Task: estimate the DFT-HSE06 result for Mn replacing In in a-O$_{60}$In$_{40}$ (remark: this method missed its lab check; a learned potential made the glass; only 2 of 6 sites gave a value).
Answer: standard deviation over sites of the vertical charge transition level above the VBM, charge +1 to +2 0.24 eV

Q: What does r²SCAN+rVV10 give for a-SnO$_{2}$–Ga$_{2}$O$_{3}$–SiO$_{2}$–ZnO (59 mol% SnO$_{2}$, 15.6 mol% Ga$_{2}$O$_{3}$, 13.9 mol% SiO$_{2}$, 11.6 mol% ZnO) (remark: a learned potential made the glass)?
A: The high-frequency dielectric constant is 3.82 and the total static dielectric constant is 12.7.